First-principles data

ordered In0.5GaAl0.5O3 in Cm, #8 was studied in PBEsol (remark: doubtful), where its direction-averaged hole mass m_h (harmonic mean) equals 5.210 mₑ.

Within PET-MAD-S 1.6 (machine-learned potential), Cd6S5Se in P3m1 is found to have a polycrystalline shear modulus in the Voigt-Reuss-Hill approximation of 14.81 GPa, a VRH Young's modulus of 40.99 GPa, an elastic stiffness constant C11 of 80.26 GPa, an elastic stiffness constant C12 of 52.16 GPa, an elastic stiffness constant C13 of 43.59 GPa and an elastic stiffness constant C33 of 88.61 GPa.

Ba4MoNi6O16 in Fmm2, #42 was studied in PBE+U, where its largest on-site spin moment equals 2.040 μB.

Within LDA, MoReS2Se2 in P3m1, #156 is found to have an electronic DOS in a window of about ±0.2 eV centered on the Fermi energy of 0.478 states/eV per atom.

Within PBEsol, scrutinyite-type O2Sn (remark: doubtful) is found to have a direction-averaged hole mass m_h (harmonic mean) of 2.244 mₑ.

Within PBE+D3(BJ), Mo3S6Se2Ta in P3m1, #156 (-4.5% biaxial strain in the (0001) plane) is found to have a theoretical band-gap energy of 0.00 eV.

rock-salt PbSe in Fm-3m (started as rocksalt) was studied in rev-vdW-DF2, where its theoretical band-gap energy equals 0.35 eV. In the lab, it shows a band gap of 0.28 eV (cubic, direct).

Within PBE+D3(BJ), 1T-HfS2 is found to have a softest optical mode frequency at q = 0 (negative if unstable) of 152.0 1/cm, an average high-frequency dielectric constant of 9.034 and a long-wavelength index of refraction (isotropic average) of 3.006. When it is measured, the electronic permittivity is 5.3 (CdI2 type, in the basal plane, 298 K, infrared reflectance) and the refractive index is 2.49.